First-principles data

According to r²SCAN+rVV10 shifted to the HSE06 gap, Na2NpBr6 (space group P42/mnm) has an absorption threshold for vertical transitions at α = 1 μm⁻¹ of 3.06 eV, a computed blueshift of the absorption onset from the bandgap of 0.29 eV, an absorption threshold for vertical transitions at α = 10 μm⁻¹ of 4.03 eV, an α at 589 nm (direct transitions only) of 0.00 per μm and an ideal solar cell efficiency η (thickness L = 0.5 μm, direct absorption) of 3.3 %.